DFT results

Formula	Space group	System	Method	Remark	Result
manganese copper selenide Mn3Cu3Se8	R-3m	neutral Vac_{Cu} (6-fold site), 28 atoms/cell	r2SCAN	-	DOS within ~0.4 eV of E_F 0.512 states/eV per atom; spin polarization near E_F 40.33 %; total spin magnetic moment of the cell 17.18 Bohr magnetons; largest atomic spin magnetic moment 3.588 Bohr magnetons
tantalum silicide Ta5Si3	Fmmm	Al_{Si} (10-fold site), 1-in-12 replacement	PBEsol	-	DOS within ~0.4 eV of E_F 0.337 states/eV per atom
intermetallic Rh2PtAl	I-4m2	-	r2SCAN	-	DOS within ~0.4 eV of E_F 0.969 states/eV per atom
A15 Nb3Ge	Pm-3n	Li_{Ge}, 1-in-8 replacement	PBEsol	-	DOS within ~0.4 eV of E_F 1.113 states/eV per atom
Co2 Ge1 P1 Sr1	I4mm	-	BEEF-vdW	-	DOS within ~0.4 eV of E_F 0.625 states/eV per atom
ordered ScAs0.5Sb0.5	P4/mmm	-	r2SCAN+rVV10	-	DOS within ~0.4 eV of E_F 0.134 states/eV per atom
intermetallic PtCu3	Pm-3m	-	r2SCAN+SOC	-	DOS within ~0.4 eV of E_F 0.477 states/eV per atom
Ba2ScSnO6	Fm-3m	-	r2SCAN	-	DOS within ~0.4 eV of E_F 0.716 states/eV per atom
hafnium tantalum niobium carbide Hf3Ta2NbC6	P3m1	Sc_{Ta} (site 1 of 2), 1-in-6 replacement	OFR2	-	DOS within ~0.4 eV of E_F 0.252 states/eV per atom
D022 TaPd3	-	Ca_{Pd} (site 2 of 2), 1-in-27 replacement	HSE06	-	DOS within ~0.4 eV of E_F 0.324 states/eV per atom
CaAu6Zn6	P6/mmm	neutral Au-on-Zn antisite, 39-atom cell	r2SCAN	-	DOS within ~0.4 eV of E_F 0.315 states/eV per atom
iron palladium phosphide FePdP	P4/nmm	Sb_{P}, 1-in-8 replacement	rev-vdW-DF2	-	DOS within ~0.4 eV of E_F 0.891 states/eV per atom; spin polarization near E_F -39.22 %; total spin magnetic moment of the cell 4.996 Bohr magnetons; largest atomic spin magnetic moment 0.682 Bohr magnetons
Ba2Pd6BAs	R-3m	-	r2SCAN+D3(BJ)-ATM	-	DOS within ~0.4 eV of E_F 0.483 states/eV per atom
Ge1 La4 P1 Te2	P2/m	Se_{P}, 1-in-4 replacement	PBEsol	-	DOS within ~0.4 eV of E_F 0.366 states/eV per atom
Ba8AuAg3	R-3m	neutral Au-on-Ag antisite, 24-atom cell	r2SCAN+D4+SOC	-	DOS within ~0.4 eV of E_F 1.011 states/eV per atom
CaCu2AlS4	I-42m	Ge substituting for Al, 1 in 4	AM05	-	DOS within ~0.4 eV of E_F 0.347 states/eV per atom
intermetallic BaPdGa6	P4/mmm	In_{Pd}, 1-in-4 replacement	r2SCAN+SOC	-	DOS within ~0.4 eV of E_F 0.289 states/eV per atom
intermetallic AuCu5Sn4	P1	neutral Vac_{Cu} (next to 2 Au, 3 Cu and 5 Sn), 30 atoms/cell	HSE06	-	DOS within ~0.4 eV of E_F 0.280 states/eV per atom
intermetallic SrPt3Al2	P6/mmm	Si_{Al}, with 16.7% silicon	PBEsol	-	DOS within ~0.4 eV of E_F 0.301 states/eV per atom
Sc2Mn2CoAl	C2/m	-	PBEsol	-	DOS within ~0.4 eV of E_F 0.981 states/eV per atom; spin polarization near E_F -0.86 %; largest atomic spin magnetic moment 0.892 Bohr magnetons; mixing enthalpy with respect to R-3m Sc2Mn3Al and R-3m Sc2Co3Al 13.67 meV per atom
intermetallic IrPdZnSn	I-4m2	neutral Vac_{Ir}, 32 atoms/cell	PBEsol	-	DOS within ~0.4 eV of E_F 0.388 states/eV per atom
Mg4Pt2PdAu	R-3m	neutral Au vacancy, 32-atom cell	SCAN	-	DOS within ~0.4 eV of E_F 0.318 states/eV per atom
Sc2Pd2Ag	P4/mbm	neutral Sc vacancy, 30-atom cell	optB88-vdW	-	DOS within ~0.4 eV of E_F 0.601 states/eV per atom
ordered Hf0.5Ti0.5Al2	F-43m	neutral Ti_{Hf}, 48 atoms/cell	r2SCAN+SOC	-	DOS within ~0.4 eV of E_F 0.382 states/eV per atom
NaCl-type InAs	-	Si_{In}, with 12.5% silicon	r2SCAN	doubtful: the k-mesh, or the interpolation on it, may be too coarse	DOS within ~0.4 eV of E_F 0.421 states/eV per atom
Br2 Co1 O2 Sr2	I4/mmm	P_{O}, 1-in-10 replacement	BEEF-vdW	-	DOS within ~0.4 eV of E_F 0.310 states/eV per atom; spin polarization near E_F -68.17 %; total spin magnetic moment of the cell 12.91 Bohr magnetons; largest atomic spin magnetic moment 2.249 Bohr magnetons
scandium indium sulfide Sc3InS	Pm-3m	-	r2SCAN	-	DOS within ~0.4 eV of E_F 0.591 states/eV per atom
intermetallic Ir2Co4Ni	Imm2	-	PBEsol	doubtful: it relaxed to a cell whose proportions differ from the given one's by over 8%	DOS within ~0.4 eV of E_F 1.376 states/eV per atom; spin polarization near E_F -18.94 %; largest atomic spin magnetic moment 1.660 Bohr magnetons
LaPd4Ga	Cmmm	Sn substituting for Ga, 12.5% Sn	r2SCAN+D3(BJ)-ATM	-	DOS within ~0.4 eV of E_F 0.358 states/eV per atom
intermetallic TaMoIr3Co3	Amm2	-	HSE12	doubtful: the cells may be in different spin or electronic states, so their differences needn't come from the stated change	DOS within ~0.4 eV of E_F 0.301 states/eV per atom
Rh7Pt	Fm-3m	Co substituting for Pt, 1 in 4	PBEsol	-	DOS within ~0.4 eV of E_F 1.380 states/eV per atom; spin polarization near E_F 1.42 %; largest atomic spin magnetic moment 1.584 Bohr magnetons
LaNi4Cu	F-43m	-	r2SCAN	-	DOS within ~0.4 eV of E_F 0.968 states/eV per atom